rev-vdW-DF2 predicts that the reaction CCHCHCHCCHC* → CHCCHCHCHC* + C* on Ir(111) (remark: not checked against measurements) has a reaction energy (each species adsorbed separately) of 0.13 eV.
scalar-relativistic r2SCAN gives an isolated Be⁰–I⁰ atom pair (screened-to-unscreened ratio of the internuclear potential, for the lowest state found) (remark: not checked against measurements) a screening function (1.6 Å apart) of 0.000811, a screening function (1.8 Å apart) of -0.000957 and a screening function (2 Å apart) of -0.00186.